MgCd2ZnTe4 in I-4, Mn on Mg's site, in the growth that favours it most; r2SCAN+rVV10 with HSE06 band edges; energy of formation for net charge +2 with the electron chemical potential at the VBM 0.59 eV; energy of formation for net charge +1 with the electron chemical potential at the VBM 0.13 eV; energy of formation for net charge 0 with the electron chemical potential at the VBM 0.05 eV
barium tantalum oxide Ba5Ta4O15 in P-3m1, No. 164, Ba self-interstitial (Ba(i)), in the growth that favours it most; r2SCAN with HSE06 band edges; energy of formation for net charge +2 with the electron chemical potential at the VBM -2.64 eV; energy of formation for net charge +1 with the electron chemical potential at the VBM 1.84 eV; energy of formation for net charge 0 with the electron chemical potential at the VBM 6.36 eV
rutile GeO2 in P4_2/mnm, No. 136, vacancy on the Ge sublattice (VGe), in the growth that favours it most; r2SCAN with HSE06 band edges; energy of formation for net charge 0 with the electron chemical potential at the VBM 8.79 eV; energy of formation for net charge -3 with the electron chemical potential at the VBM 13.98 eV; energy of formation for net charge -4 with the electron chemical potential at the VBM 16.48 eV
Cd5OS4 in I-4m2, No. 119, Cd-site Co (CoCd), site 4e at 0 0 0.22, in the growth that favours it most; r2SCAN with HSE06 band edges (remark: further charges may be stable); energy of formation for net charge +2 with the electron chemical potential at the VBM -0.44 eV; energy of formation for net charge +1 with the electron chemical potential at the VBM -0.43 eV; energy of formation for net charge 0 with the electron chemical potential at the VBM 0.58 eV
barium zirconium oxide BaZrO3 in R-3c, No. 167, Zr-site Nb (NbZr), in the growth that favours it most; r2SCAN with HSE06 band edges (remark: further charges may be stable); energy of formation for net charge +1 with the electron chemical potential at the VBM -3.75 eV; energy of formation for net charge 0 with the electron chemical potential at the VBM 0.10 eV; energy of formation for net charge -1 with the electron chemical potential at the VBM 4.89 eV; energy of formation for net charge -2 with the electron chemical potential at the VBM 9.50 eV
Nd(IO3)3 in P2_1/c, No. 14, Nd-site Hf (HfNd), in equilibrium with the phases into which the crystal would decompose; r2SCAN with HSE06 band edges; energy of formation for net charge +1 with the electron chemical potential at the VBM -0.30 eV
Cs2I4O11 in P2_1/c, No. 14, O-site C (CO), site 4e at 0.06 0.75 0.72, in equilibrium with the phases into which the crystal would decompose; r2SCAN with HSE06 band edges; energy of formation for net charge +4 with the electron chemical potential at the VBM -1.80 eV; energy of formation for net charge +1 with the electron chemical potential at the VBM 2.42 eV
barium aluminum oxide Ba2Al2O5 in Imma, No. 74, Al-site Ti (TiAl), site 4a at 0 0 0, in the growth that favours it most; r2SCAN with HSE06 band edges (remark: The perfect crystal gains by a distortion that a defect or a carrier set off in another calculation, so it is probably unstable at 0 K, and these numbers are for the undistorted form; Its formation energy is below zero at every Fermi level, so either the crystal takes up this defect in bulk, or a competing phase that would limit it isn't listed); energy of formation for net charge 0 with the electron chemical potential at the VBM -0.76 eV
beta-K2CO3, K self-interstitial (K(i)), in the growth that favours it most; r2SCAN with HSE06 band edges (remark: further charges may be stable); energy of formation for net charge +1 with the electron chemical potential at the VBM -2.13 eV
titanium tin oxide TiSn2O4 in P4_2/mbc, No. 135, Ti-site Nb (NbTi), in the growth that favours it most; r2SCAN with HSE06 band edges; energy of formation for net charge +1 with the electron chemical potential at the VBM -0.80 eV; energy of formation for net charge 0 with the electron chemical potential at the VBM 0.70 eV; energy of formation for net charge -1 with the electron chemical potential at the VBM 2.42 eV
NbSbO4 in Pna21, interstitial Nb, in the growth that favours it most; r2SCAN with HSE06 band edges (remark: further charges may be stable); energy of formation for net charge +5 with the electron chemical potential at the VBM -8.35 eV; energy of formation for net charge +4 with the electron chemical potential at the VBM -5.55 eV; energy of formation for net charge +3 with the electron chemical potential at the VBM -2.81 eV; energy of formation for net charge +2 with the electron chemical potential at the VBM 0.05 eV; energy of formation for net charge +1 with the electron chemical potential at the VBM 3.04 eV; energy of formation for net charge 0 with the electron chemical potential at the VBM 5.47 eV
silver bismuth oxide Ag3BiO3 in I4_1, No. 80, Bi self-interstitial (Bi(i)), in equilibrium with the phases into which the crystal would decompose; r2SCAN with HSE06 band edges (remark: further charges may be stable); energy of formation for net charge +3 with the electron chemical potential at the VBM 0.35 eV